DFT results

| compound | space group | system | method | remark | result |
|---|---|---|---|---|---|
| NbW2S3Te3 | Cm | S-site N (N(S)) (site 2 of 3), 1 in 9 | optB88-vdW | doubtful: it includes the strain energy of another functional's geometry | substitution energy 1.2 eV |
| Sc4PAsBiSb | Imma | - | PET-OMat-S (machine-learned potential) | - | formation energy -1.1 eV/atom |
| neptunyl fluoride (NpO2F2) | R-3m | 2D sheet, 3 layers | rVV10 | - | ionization energy 7.4 eV |
| YRhBi2 | P4/nmm | - | BEEF-vdW | - | density of states within about 0.4 eV of the Fermi level 0.677 states/eV per atom |
| omega-phase titanium | - | substitutional Pt atom (Pt(Ti)) (14-fold site), 1 in 36 | DFT-PBEsol | - | density of states within about 0.4 eV of the Fermi level 1.155 states/eV per atom |
| TaP | I41md | (100) surface, 6.6 Å film | r²SCAN+SOC | - | work function 5.0 eV |
| IrAl3 | P63/mmc | Ir-site Pt (Pt(Ir)), 12.5% Pt | DFT-r2SCAN | - | density of states within about 0.4 eV of the Fermi level 0.215 states/eV per atom |
| HfCoSi | Pnma | - | DFT-r2SCAN | - | lattice constant a 6.361 Å; lattice constant b 3.811 Å; lattice constant c 7.018 Å; density 10.37 g/cm³; mean distance to the nearest neighbour 2.442 Å; mean distance from Hf to its 16 nearest neighbours 2.955 Å |
| AgCu3Al6 | P3m1 | Al-site In (In(Al)) (site 4 of 6), 1 in 24 | DFT-r2SCAN | - | density of states within about 0.4 eV of the Fermi level 0.246 states/eV per atom |
| ReOF2 | - | Re-site Bi (Bi(Re)) in a sheet, 1 in 8 | HSEsol | - | electron affinity 6.5 eV |
| ScRhCu2(100) slab | I4/mmm | 7.3 Å film | DFT-HSE06 | doubtful: it includes the strain energy of another functional's geometry | surface energy 1.8 J/m2 |
| Sc2PbZrO6 | R3 | neutral vacancy on the Sc sublattice (V(Sc)) (site 2 of 2), 70-atom cell | DD-RSH-CAM | doubtful | calculated widest gap near the Fermi level 2.253 eV |